Compound & System & Theory & Remark & Optical m* for n-type carriers [m_e] & Bare plasma frequency ω_p [eV] \\
\hline
F-43m GaAs host with germanium incorporated at 1.56% of the gallium lattice positions (3.4×10²⁰ cm⁻³) & periodic array of neutral dopants, at the undoped r2SCAN lattice, no spin-orbit coupling & DFT-r2SCAN & the same calculation in HSE06 missed its lab check; the sampled k-points may miss some valleys & 0.179 & 1.63 \\
SnO2 (P42/mnm) with a substitutional hydrogen concentration of 1.7×10²¹ cm⁻³ (3.12% of the oxygen positions) & periodic array of neutral dopants, at the undoped r2SCAN lattice, no spin-orbit coupling & HSE06 on r2SCAN geometries & this method missed its lab check & 0.569 & 2.04 \\